DyHO$_2$ (P2$_1$/m), using the SmHO$_2$ cell parameters by DFT (PBEsol) -> maximum site-projected spin moment 4.848 μB; vs experiment: unstrained DyHO2 (monoclinic, P21/m): ordered moment 9.4 μB (for Dy, 4.2 K)
ZrNiSi2 (Cmcm) by MACE-MPA-0 (machine-learned potential) -> V/N 14.7 Å³/atom